First-principles data

We ran rev-vdW-DF2 on the reaction Al(C2H5)2* + ZrI4* → Al(C2H5)2I* + ZrI3* on Al-terminated D023-ZrAl3(110) (remark: a reactant or product has no intact minimum) and found that its Zr-I distance in the transition state (breaking bond) is 4.61 Å, its Al-I distance in the transition state (forming bond) is 3.12 Å, its magnitude of the transition state's imaginary frequency (rigid slab) is 22 cm-1 and its net Bader charge on the adsorbate in the transition state is -1.58 e.